DFT results

surface reaction H2O_ads + Br_ads → HBr_ads + OH_ads on Si-terminated Mo3Si(110); harmonic transition-state theory on optB88-vdW//rev-vdW-DF2 (remark: the same calculation in rev-vdW-DF2 missed its lab check on barriers); log10 of the forward rate constant in s⁻¹ (200 °C, per site at unit coverages): 6.1; log10 of the forward rate constant in s⁻¹ (300 °C, per site at unit coverages): 7.3; log10 of the forward rate constant in s⁻¹ (400 °C, per site at unit coverages): 8.1; log10 of the backward rate constant in s⁻¹ (300 °C, per site at unit coverages): 11.4